First-principles data

r2SCAN predicts that an interstitial O2 molecule in amorphous InGaZnO4 of low density (5.53 g/cm³) (at a site beside a void where it rests at charge 0 as a triplet O2 molecule, with O bonded to no metal, and O bonded to no metal) (remark: a learned potential made the glass; not checked against measurements, and a related check on crystals missed; one site in one model; includes a lasting rearrangement of the glass) has an effective correlation energy U of -0.10 eV.